At the vdW-DF-cx level, PtWS4 (space group P2/m) shows a theoretical band gap of 0.00 eV.